## Sr2TeBr2 (P-3m1)
r2SCAN+rVV10 results
shear modulus G: 12 GPa
tensile modulus: 31 GPa

## tetragonal Ba3PbSn4O12 (P4mm)
DFT (r2SCAN) results
shear modulus G: 97 GPa
tensile modulus: 239 GPa

## monoclinic Si (silicon) (P2/m)
DFT (r2SCAN) results
shear modulus G: 46 GPa
tensile modulus: 115 GPa
lab value: Si (Fd-3m): shear modulus 65.97 GPa (298 K, quasi-isotropic), Young's modulus 160 GPa (298 K)

## trigonal MgHfBr6 (P-31c)
r2SCAN+rVV10 results
shear modulus G: 10 GPa
tensile modulus: 25 GPa

## Fe2WO6 (Pbcn)
r2SCAN+U results
shear modulus G: 85 GPa
tensile modulus: 224 GPa

## tetragonal Ti6V4Fe3Ir3Bi2 (I-4m2)
DFT (r2SCAN) results
shear modulus G: 61 GPa
tensile modulus: 157 GPa

## orthorhombic Cs2NiAl4Si2 (Ccce)
r2SCAN+rVV10 results
shear modulus G: 17 GPa
tensile modulus: 41 GPa

## tetragonal Cs2Mg2RhSb3O12 (P-4)
DFT (r2SCAN) results
shear modulus G: 34 GPa
tensile modulus: 88 GPa

## monoclinic Zr11C8 (C2/m)
DFT (r2SCAN) results
shear modulus G: 97 GPa
tensile modulus: 235 GPa

## rhombohedral Ni4Ga2Ge5 (R-3m)
DFT (PBEsol) results
shear modulus G: 43 GPa
tensile modulus: 117 GPa

## ThMg2P2 (P-3m1)
DFT (r2SCAN) results
shear modulus G: 47 GPa
tensile modulus: 119 GPa

## tetragonal ordered Hf0.8Zr0.2C (I4/m)
DFT (r2SCAN) results
shear modulus G: 189 GPa
tensile modulus: 450 GPa

## orthorhombic BiCuS (Pnma)
DFT (r2SCAN) results
shear modulus G: 13 GPa
tensile modulus: 37 GPa

## monoclinic Sr4Ca2Hf3O10S2 (P21/c)
DFT (r2SCAN) results
shear modulus G: 64 GPa
tensile modulus: 161 GPa

## Na3Ge3TaSi2O14 (P1)
DFT (r2SCAN) results
shear modulus G: 44 GPa
tensile modulus: 112 GPa

## BaPdGa6 (P4/mmm)
r2SCAN+rVV10 results
shear modulus G: 35 GPa
tensile modulus: 91 GPa

## tetragonal NaAlGe2P4 (I-4)
DFT (r2SCAN) results
shear modulus G: 27 GPa
tensile modulus: 72 GPa

## CsLaOs4Si4 (P4/mmm)
DFT (PBEsol) results
shear modulus G: 40 GPa
tensile modulus: 99 GPa

## CdIn2As2Te (P3m1)
r2SCAN+rVV10 results
shear modulus G: 22 GPa
tensile modulus: 58 GPa

## cubic ScNb3C3 (I4132)
DFT (r2SCAN) results
shear modulus G: 136 GPa
tensile modulus: 335 GPa

## hexagonal Nd7Pt3 (P63mc)
DFT (r2SCAN) results
shear modulus G: 16 GPa
tensile modulus: 44 GPa

## triclinic EuAg23MgRh7F48 (P1)
DFT (r2SCAN) results
shear modulus G: 11 GPa
tensile modulus: 31 GPa

## YAl(BO3)2 (R-3)
DFT (r2SCAN) results
shear modulus G: 87 GPa
tensile modulus: 225 GPa

## cubic ordered MgTe0.25Se0.75 (P-43m)
r2SCAN+rVV10 results
shear modulus G: 16 GPa
tensile modulus: 43 GPa

## Ba2TaAs3 (Pnma)
r2SCAN+rVV10 results
shear modulus G: 23 GPa
tensile modulus: 59 GPa

## pure-silica chabazite (SiO2)
DFT (r2SCAN) results
shear modulus G: 16 GPa
tensile modulus: 45 GPa
lab value: SiO2 (amorphous, fused silica): shear modulus 31.2 GPa (listed as c44 of the isotropic solid); SiO2 (amorphous, vitreous silica): Young's modulus 72 GPa

## monoclinic Ca2YTh3Sb6 (C2/c)
DFT (r2SCAN) results
shear modulus G: 35 GPa
tensile modulus: 88 GPa

## orthorhombic Ca2NbO4 (Pbca)
DFT (r2SCAN) results
shear modulus G: 52 GPa
tensile modulus: 138 GPa

## Pt3Ge (Cmcm)
DFT (r2SCAN) results
shear modulus G: 47 GPa
tensile modulus: 132 GPa

## cubic ScRh2Ga (Fm-3m)
DFT (r2SCAN) results
shear modulus G: 90 GPa
tensile modulus: 232 GPa

## orthorhombic Ba2BiInSeS4 (Cmc21)
r2SCAN+rVV10 results
shear modulus G: 24 GPa
tensile modulus: 61 GPa

## Li3RaBa2Y2BiO9 (C2221)
DFT (r2SCAN) results
shear modulus G: 42 GPa
tensile modulus: 109 GPa